DFT-HSE06 run on tetragonal TlLaMo2O8 (thallium lanthanum molybdenum oxide) in I-4 finished: cell volume per atom = 15.5 Å3/atom
DFT-r2SCAN run on tetragonal CaHfO3 (calcium hafnium oxide) in P42mc finished: cell volume per atom = 12.8 Å3/atom
r2SCAN+rVV10 run on Si2O3S in C2/m finished: cell volume per atom = 25.6 Å3/atom
DFT-r2SCAN run on Y2NiOs3Si4 in P-4m2 finished: cell volume per atom = 16.2 Å3/atom